Computed values

crystal, system, method, ⟨S²⟩ at 1.5 Å, ⟨S²⟩ at 1.6 Å, ⟨S²⟩ at 1.8 Å, ⟨S²⟩ at 2 Å, ⟨S²⟩ at 2.2 Å, ⟨S²⟩ at 2.4 Å
free pair of neutral indium and lutetium atoms, "lowest electronic state found, spin-unrestricted", scalar-relativistic r²SCAN, 2.02, 2.02, 2.02, 2.09, 2.13, 2.14